Compound  Symmetry  System  Functional  Remark  Result
ZrSnS4  Pmn21, no. 31  two-dimensional crystal, 1 layer  HSE06  -  computed bandgap 1.18 eV
SnTe3  P4/mmm, no. 123  bismuth replacing tin, 1 in 8  r2SCAN+SOC  -  N(E) within ~0.4 eV of E_F 0.442 states/eV per atom
(100)-oriented ZrNi5B2 surface  Immm, no. 71  5.1 Å film  HSE03  -  N(E) within ~0.2 eV of E_F 0.423 states/eV per atom
(110)-oriented rock-salt scandium monoselenide surface  -  3.8 Å film  r2SCAN  -  mean nearest-neighbor separation 2.579 Å; film thickness (nucleus to nucleus) 2.432 Å; shortest interatomic contact 2.579 Å
Ge2Bi2Te5  R3m, no. 160  -  r2SCANh  -  computed largest energy gap near the Fermi level 0.596 eV; computed energy gap between occupied and unoccupied states 0.596 eV
PtV2Te6  -  sheet  HSE06  -  E_vac − E_F 5.29 eV
orthorhombic potassium niobate  -  neutral niobium on the potassium site, 30-atom cell  mTASK  doubtful: the moment doesn't fit the electron count, so bands are partly filled on this k-mesh  cell spin magnetic moment 0.815 μB; max. atomic spin moment m_s 0.868 μB
YGaGe  P3m1  (11-20) surface, 8.2 Å film  r2SCAN  -  E_vac − E_F 4.17 eV
SiGe3C4  Amm2, no. 38  -  N12  -  average volume per atom 11.8 Å^3/atom
W2MoTe6  P3m1  -  optB88-vdW  -  computed largest energy gap near the Fermi level 0.903 eV; computed energy gap between occupied and unoccupied states 0.903 eV
Y3Rh2Au3  P-62m  (10-10) surface, 18.5 Å film  HISS  -  E_vac − E_F 3.35 eV
RbNaPb2As2  P3m1  (11-20) surface, 6.4 Å film  HSE06  -  computed smallest valence-to-conduction band gap at the same k-point 0.746 eV
(110)-oriented Ti3Nb2Ru5 surface  P4/mmm, no. 123  6.5 Å film  r2SCAN  -  surface energy 2.50 J m⁻²
Mo3PdSe8  R-3, no. 148  -  AM05  -  N(E) within ~0.4 eV of E_F 0.638 states/eV per atom; spin polarization near E_F -12.02 %; max. atomic spin moment m_s 1.243 μB
Sc5SiS4  I4/m, no. 87  -  HSE12s  -  average volume per atom 18.1 Å^3/atom
thortveitite (scandium disilicate)  -  palladium replacing scandium, 16.7% Pd  HSE06  -  computed largest energy gap near the Fermi level 2.601 eV; computed energy gap between occupied and unoccupied states 2.487 eV; cell spin magnetic moment 1 μB; max. atomic spin moment m_s 0.652 μB